Computed values

| compound | symmetry | method | result |
|---|---|---|---|
| orthorhombic HgAg2GeSe3S | Pmn21, orthorhombic | HSE06 | calculated band gap 0.83 eV |
| monoclinic IrSc15Ge32 | Cm, monoclinic | r2SCAN | density 6.05 g/cm³; energy above competing phases 69 meV/atom; cohesive energy 4.51 eV/atom; states at Fermi level 0.35 per eV per atom |